r2SCAN predicts that tetragonal Ca2Cu3O4Cl2 (I4/mmm, no. 139) (remark: the magnetic order is undecided) has a magnetic moment of 0.1 μB per atom.
r2SCAN+rVV10 predicts that monoclinic RbFe2Cl2F5 (P21/m, no. 11) has a magnetic moment of 0.0 μB per atom.
r2SCAN gives monoclinic La2YZr2Si4 (Pc, no. 7) a magnetic moment of 0.2 μB per atom.
r2SCAN predicts that rhombohedral LiFeF4 (R-3, no. 148) has a magnetic moment of 0.0 μB per atom.
r2SCAN gives orthorhombic CsZnAlSe3 (P2221, no. 17) a magnetic moment of 0.0 μB per atom.
PBE gives Er2Ir6B (Cm) (remark: 4f moments left out) a magnetic moment of 0.0 μB per atom.
r2SCAN gives tetragonal NaMgH2 (P4/mmm, no. 123) a magnetic moment of 0.0 μB per atom.
r2SCAN+U gives Cr2NCl3 (P21/m) a magnetic moment of 0.0 μB per atom.
r2SCAN+rVV10 gives tetragonal Cs2OsCl4F2 (I4/mmm, no. 139) a magnetic moment of 0.0 μB per atom.
r2SCAN gives triclinic Ba3MoB2O9 (P1, no. 1) a magnetic moment of 0.0 μB per atom.
PBE predicts that Dy2PdHg (Fm-3m) (remark: 4f moments left out) has a magnetic moment of 0.0 μB per atom.
r2SCAN gives TiReGe (P-62m) a magnetic moment of 0.0 μB per atom.
r2SCAN predicts that trigonal CaBePH (P3m1, no. 156) has a magnetic moment of 0.0 μB per atom.
PBE predicts that trigonal NaIO4 (P3121, no. 152) has a magnetic moment of 0.0 μB per atom.
r2SCAN predicts that tetragonal NaMn2F5 (P-42m, no. 111) has a magnetic moment of 0.0 μB per atom.
r2SCAN gives monoclinic BaCu3V2O8(OH)2 (C2/m, no. 12) a magnetic moment of 0.0 μB per atom.
r2SCAN gives orthorhombic Ce4AuN4Br3 (Amm2, no. 38) a magnetic moment of 0.0 μB per atom.
r2SCAN predicts that orthorhombic Cu2V2O7 (Fdd2, no. 43) has a magnetic moment of 0.0 μB per atom.
PBEsol gives Y3Co2C2 (I-4m2) a magnetic moment of 0.0 μB per atom.
HSE06 gives Tl2CdGeTe4 (I-42m) a magnetic moment of 0.0 μB per atom.
r2SCAN gives TiWCo2Si2 (I-42d) a magnetic moment of 0.0 μB per atom.
PBE gives cubic Co2VSi (Fm-3m, no. 225) a magnetic moment of 0.7 μB per atom.
r2SCAN+rVV10 predicts that orthorhombic CuNi(CN)4 (Cmcm, no. 63) has a magnetic moment of 0.0 μB per atom.
PBEsol predicts that orthorhombic LaBO3 has a magnetic moment of 0.0 μB per atom.